Within r²SCAN, FeLa3S7Si (space group P6_3) is found to have an electron effective mass in the ab plane of 1.2 m₀ and a me* along c of 0.68 m₀.

manganese zirconium tantalum oxide (MnZr2TaO8) (space group C2/m) was studied in r²SCAN+U, where its electron effective mass along [010] equals 0.69 m₀, its effective electron mass at 21° to the ab-plane normal equals 3.0 m₀ and its conduction-band effective mass at 21° from [10−1] equals 24 m₀.

langasite-type Al3Ca3O14Si2Ta was studied in r²SCAN, where its electron effective mass in the ab plane equals 35 m₀ and its me* along c equals 1.1 m₀.

Within r²SCAN+rVV10, C18H12F3NO3 (space group P-1) is found to have an electron effective mass at 10° from the b axis of 33 m₀ and a conduction-band effective mass at 24° from [10−1] of 39 m₀.

C18H20Ag2N4O6S2 (space group P-1) was studied in r²SCAN+rVV10, where its conduction-band effective mass at 16° from [1−10] equals 7.9 m₀ and its conduction-band effective mass at 18° from [110] equals 13 m₀.

Br4Pd4Te3 (space group P-1) was studied in r²SCAN+rVV10, where its electron effective mass at 6° from the a axis equals 0.25 m₀, its effective electron mass at 9° to the ab-plane normal equals 4.5 m₀ and its electron effective mass at 10° from the b axis equals 12 m₀.

Within r²SCAN, BaClNO3 (space group Pnma) is found to have an electron effective mass along [010] of 2.1 m₀, an a-axis electron effective mass of 3.6 m₀ and a me* along c of 6.6 m₀.

Within r²SCAN+rVV10, cesium thallium arsenide (CsTlAs) (space group C2/m) is found to have a me* at 25° from c of 0.17 m₀, an electron effective mass along [010] of 0.24 m₀ and a conduction-band effective mass at 24° from [101] of 0.46 m₀.

low-temperature argyrodite Cu8GeS6 was studied in r²SCAN, where its a-axis electron effective mass equals 0.30 m₀, its me* along c equals 0.30 m₀ and its electron effective mass along [010] equals 0.32 m₀.

Within r²SCAN+rVV10, cesium potassium silver chloride (CsK2AgCl4) (space group Cmcm) is found to have an a-axis electron effective mass of 0.43 m₀, an electron effective mass along [010] of 0.58 m₀ and a me* along c of 0.62 m₀.

CaMnO4Si (space group Cmcm) was studied in r²SCAN+U, where its me* along c equals 0.43 m₀, its electron effective mass along [010] equals 0.47 m₀ and its a-axis electron effective mass equals 0.48 m₀.

Within r²SCAN+rVV10, C8H4N2 (space group Pmn2_1) is found to have a me* along c of 0.96 m₀ and an electron effective mass along [010] of 4.2 m₀.

SrSn2O3 (space group Pcca) was studied in r²SCAN+rVV10, where its a-axis electron effective mass equals 0.69 m₀, its me* along c equals 0.80 m₀ and its electron effective mass along [010] equals 2.8 m₀.

KSnCl2F (space group P21/m) was studied in r²SCAN+rVV10, where its electron effective mass along [010] equals 0.38 m₀, its me* at 12° from c equals 1.1 m₀ and its electron eff. mass (12° off the (100) normal) equals 2.2 m₀.

C15H18ClNO4S (space group P2_1) was studied in r²SCAN+rVV10, where its electron effective mass at 2° from the a axis equals 5.7 m₀ and its electron effective mass along [010] equals 8.0 m₀.

Within r²SCAN+rVV10, cesium scandium protactinium selenide (Cs3Sc3PaSe8) (space group R-3m) is found to have an electron effective mass in the ab plane of 0.71 m₀ and a me* along c of 0.72 m₀.